First-principles data

MoPtPdNi (#99), (110) slab, t_film = 3.8 Å | EAM (force field) | surface energy σ 2.05 J/m^2
SrAg2Te2 (P-3m1), (11-20) surface, 9.3 Å film | PBEsol | surface energy σ 0.38 J/m^2
AgCl (P42/mnm), (100) surface, 14.1 Å film | PET-OMat-S (machine-learned potential) | surface energy σ 0.06 J/m^2
CaPtH4 (#71), (110) slab, t_film = 12.0 Å | PET-OMat-S+D3(BJ) (machine-learned potential) | surface energy σ 0.54 J/m^2
SrBi2O6 (#193), (10-11) slab, t_film = 6.6 Å | PBEsol | surface energy σ 1.03 J/m^2
BaZrIr (P4/nmm), (100) surface, 9.3 Å film | vdW-DF3-opt1 (remark: doubtful: it includes the strain energy of another functional's geometry) | surface energy σ 1.12 J/m^2
RbCaCl3 (#161), (11-20) slab, t_film = 11.3 Å | r2SCAN | surface energy σ 0.30 J/m^2
Sc3AuIn2 (#123), (110) slab, t_film = 9.4 Å | r2SCAN+SOC (remark: doubtful: it includes the strain energy of another functional's geometry) | surface energy σ 1.09 J/m^2